r²SCAN+rVV10 predicts that the (102) surface of Cd2TeSe in I-42d (ending in Cd over Cd2Te2Se2, from the bulk band edges) has an electron affinity χ of 4.68 eV.

HSE06 gives Al incorporated on the Zr sublattice (Al_Zr) in ZrP2O7 (zirconium diphosphate) in Pnnm, no. 58 (remark: further charges may be stable; The perfect crystal gains by a distortion that a defect or a carrier set off in another calculation, so it is probably unstable at 0 K, and these numbers are for the undistorted form) an acceptor level (0/-) above E_v of 0.89 eV and an acceptor level (0/-) below E_c of 5.18 eV.

r2SCAN gives hole self-trapping in alpha-lanthanum metaborate an E_ST of 0.64 eV, an energy level above the valence band maximum of 1.94 eV, a distortion energy E_dist of 1.30 eV and an activation energy for hopping of 0.28 eV.

HSE06 predicts that an Y–vacancy defect pair (Y_Ge–V_O) in hexagonal germania (remark: a lower state of Y_Ge–v_O(+2) may be missing; shallow levels aren't counted) has a maximum stable charge of 2 e.

r2SCAN predicts that Sc and Y on each other's sites in YSc3O6 in Ia-3 (charge: 0) has a total energy change on exchanging the positions of two nearby atoms of -0.14 eV.

r²SCAN with HSE06 band edges predicts that Fe incorporated on the Sr sublattice (Fe_Sr) in cubic STO (remark: The perfect crystal gains by a distortion that a defect or a carrier set off in another calculation, so it is probably unstable at 0 K, and these numbers are for the undistorted form) has a free-to-bound emission linewidth at room temperature (electron capture in charge state +2) of 0.70 eV.

r2SCAN gives the (101) surface of ordered Mg0.5Hg0.5SiAs2 in I-4, no. 82 (a half-occupied layer of Hg termination above As, from the bulk band edges) an electron affinity χ of 4.02 eV.

r²SCAN with HSE06 band edges predicts that C incorporated on the O sublattice (C_O) in periclase (magnesia) has a 0–0 transition energy for hole capture starting from charge state -1 of 3.89 eV, a lattice relaxation energy for hole capture by the -1 charge state of 1.15 eV, an average vibrational quantum for hole capture by a center of charge -1 of 70 meV, a lower bound on the Huang–Rhys factor S for hole capture in charge state -1 of 16.3, a classical hole capture barrier (q = -1) of 1.64 eV and a peak photon energy emitted if hole capture by the -1 charge state is radiative of 2.74 eV.

r2SCAN predicts that a chemically disordered alloy of NbxZr1−xB2 (x = 0.75) in P6/mmm, no. 191 has a ΔE_f of -0.83 eV per atom.

PBE0 gives a Be–N defect pair (Be_Ga–N_O) in β-gallium(III) oxide (remark: Be_Ga–N_O(+4) has rearranged away from the named sites; Be_Ga–N_O(+4) may not be converged; the host may rearrange around Be_Ga–N_O(+4)) a complex binding energy (Be_Ga (q = 0) + N_O (q = +4) → (Be_Ga-N_O) (q = +4), > 0 is attractive) of 2.35 eV.

HSE06 gives the (110) surface of Ni2P2O7 (nickel(II) pyrophosphate) in C2/m, no. 12 (2 O termination above Ni, from the bulk band edges) an ionization potential (IP) of 8.51 eV.

r²SCAN+rVV10 with HSE06 band edges predicts that Ga on Sr's site in Sr2GaAlSe5 in Cmc21 (site 4a at 0 0.12 0.38) (remark: further charges may be stable) has a 0–0 transition energy for hole capture starting from charge state 0 of 1.28 eV, a lattice relaxation energy for hole capture by the 0 charge state of 0.63 eV, an average vibrational quantum for hole capture by a center of charge 0 of 19 meV, a lower bound on the Huang–Rhys factor S for hole capture in charge state 0 of 33.7, a classical hole capture barrier (q = 0) of 0.16 eV and a peak photon energy emitted if hole capture by the 0 charge state is radiative of 0.65 eV.